Simulation summary

orthorhombic V$_5$B$_6$ in #65 / r²SCAN / cell volume per atom 9 A^3/atom
hexagonal Hf$_6$NiGe$_2$ in #189 / r²SCAN / cell volume per atom 19 A^3/atom
tetragonal Be$_3$Ga$_8$GeSi$_2$B$_2$As$_{16}$ in #81 / r²SCAN / cell volume per atom 20 A^3/atom
orthorhombic NbW$_9$ in #65 / r²SCAN / cell volume per atom 16 A^3/atom
monoclinic Hf$_2$OsZn in #11 / r²SCAN / cell volume per atom 18 A^3/atom
rhombohedral MgV$_3$Si$_2$O$_8$ in #166 / r²SCAN / cell volume per atom 10 A^3/atom
orthorhombic Tl$_2$Ge$_2$O$_7$ in #74 / r²SCAN / cell volume per atom 11 A^3/atom
tetragonal LaSc$_{26}$Bi$_{13}$ in #99 / r2SCAN+rVV10 / cell volume per atom 25 A^3/atom